DFT results

ZrO2 [Pca21], Nb substituting for Zr, 1 in 8 by LDA → net spin moment of the cell 1 μB, largest spin moment on one atom 0.583 μB
GeMg4N8Si2Sn [#1], neutral V_Mg (site 2 of 4), calculated in a cell of 32 atoms by r²SCAN+rVV10 → net spin moment of the cell 2 μB, largest spin moment on one atom 0.386 μB
Zn8S5Se3 [P3m1], P substituting for S (site 1 of 5), 6.67% P by LDA (remark: doubtful) → net spin moment of the cell 0.000 μB, largest spin moment on one atom 0.000 μB
Al4InSb5 [#8], S_Sb (site 5 of 5), substituted fraction x = 1/15 by r²SCAN (remark: doubtful) → net spin moment of the cell 0.334 μB, largest spin moment on one atom 0.077 μB
AlNi2PTi2 [#160], neutral V_Ti (4-fold site), calculated in a cell of 24 atoms by r²SCAN → net spin moment of the cell 0.003 μB, largest spin moment on one atom 0.001 μB
AuCoCuIn [#216], Al_Au, 25% Al-doped by LDA (remark: doubtful) → net spin moment of the cell 0.002 μB, largest spin moment on one atom 0.001 μB, spin polarisation near the Fermi level -7.99 %
Cd8SSe4Te3 [#156], Au_Cd (site 7 of 8), 12.5% Au-doped by GGA-PBE (remark: doubtful) → net spin moment of the cell 0.131 μB, largest spin moment on one atom 0.039 μB
Mg4O5Zn [#166], neutral V_Mg (site 1 of 2), calculated in a cell of 40 atoms by r²SCAN → net spin moment of the cell 2.005 μB, largest spin moment on one atom 0.283 μB
Li2TaNbO6 [R3], W substituting for Ta, 1 in 4 by GGA-PBE (remark: doubtful) → net spin moment of the cell 0.333 μB, largest spin moment on one atom 0.139 μB
GaIn5Se6, neutral Ga_Se (site 5 of 6) in a sheet, calculated in a cell of 36 atoms by r²SCAN → net spin moment of the cell 1 μB, largest spin moment on one atom 0.123 μB
Bi2STe2, neutral Te_Bi in a sheet, calculated in a cell of 35 atoms by r²SCAN (remark: doubtful) → net spin moment of the cell 0.500 μB, largest spin moment on one atom 0.107 μB
Sn3Si7 [Cm], neutral Sn vacancy (site 1 of 3), 30-atom cell by GGA-PBEsol (remark: doubtful) → net spin moment of the cell 0.115 μB, largest spin moment on one atom 0.023 μB
CsLaS2 [R-3m], Hf substituting for La, 1 in 7 by r²SCAN (remark: doubtful) → net spin moment of the cell 0.221 μB, largest spin moment on one atom 0.019 μB
Mg3O4Zn [#12], Au_Zn, substituted fraction x = 1/4 by GGA-PBEsol → net spin moment of the cell 1 μB, largest spin moment on one atom 0.478 μB
AlGaP2 [#1], neutral V_P (site 2 of 4), calculated in a cell of 32 atoms by GGA-PBEsol (remark: doubtful: the moment doesn't fit the electron count, so bands are partly filled on this k-mesh) → net spin moment of the cell 0.665 μB, largest spin moment on one atom 0.102 μB
MoS3TeW [#156], neutral S_Mo, calculated in a cell of 24 atoms by r²SCAN (remark: doubtful: the moment doesn't fit the electron count, so bands are partly filled on this k-mesh) → net spin moment of the cell 0.713 μB, largest spin moment on one atom 0.151 μB